With HISS, we obtain for a defect pair of a germanium dopant on a gallium site and a lithium dopant on a gallium site in wurtzite gallium nitride (net spin 1 μB at charge 0 and 0 μB at charge -1) (remark: such values missed their lab check) a 0 K emission peak width (FWHM) for capture of a CBM electron by the 0 charge state of 0.49 eV.
With RPBE on r2SCAN geometries, we obtain for beryllium diffusion by exchange with a vacancy in titanium trialuminide in I4/mmm (on Al's site, paired with a vacancy of Al) (remark: the same calculation in r2SCAN missed its lab check) a Q at fixed vacancy concentration of 1.01 eV.
Calculations on an O atom (neighbours Zn at 2.00 Å (which has 3 O), Zn at 2.02 Å (4 O), In at 2.11 Å (4 O), In at 2.31 Å (6 O); 2.66 Å from the defect) at an O vacancy (charge 0; the missing O was bonded to 2 In and 2 Zn; nearest metals In at 1.8 Å, Zn at 1.8 Å, Zn at 2.5 Å, In at 2.7 Å and Zn at 3.1 Å) in amorphous InZnO_x (In/Zn = 1/2) with r2SCAN ΔSCF (remark: not checked against measurements; a learned potential made the glass) yield an O 1s core-level shift (CLS) from the mean O binding energy in the pristine film of 0.42 eV.
With optB88-vdW//rev-vdW-DF2, we obtain for the reaction SiH3CH3* → CH3* + SiH3* on Si-terminated IrSi(011) (axes b < a < c) precovered with 2.5 CH2CHCH2 per nm² (1.57 nm² cell) (remark: the same calculation in rev-vdW-DF2 missed its lab check on clean surfaces' barriers; the layer rearranges into a higher form than its reference, and a lower one may exist) a reverse activation barrier from the separately adsorbed products of 3.33 eV.